Computed values

According to HSE06, Ge2ZnO2BrCl in P-1 (remark: doubtful: it includes the strain energy of another functional's geometry) has an E$_{mix}$ (ref. Ge$_2$ZnO$_2$Cl$_2$ and Ge$_2$ZnO$_2$Br$_2$, both C2/m) of -0.256 meV atom⁻¹.